Simulation summary

compound; symmetry; theory; reflectivity at 450 nm [%]; reflectivity at 550 nm [%]; reflectivity at 633 nm [%]; reflectivity at 650 nm [%]
Sc₈CP₃Se₃; #166; r2SCAN; 34; 25; 24; 24
Cu₈Ni₄Ca; #139; r2SCAN; 56; 57; 59; 60
Ra2EuTeO6; Fm-3m; r2SCAN; 14; 13; 10; 10
As₂TeSe₆; #12; r²SCAN+rVV10; 51; 48; 42; 41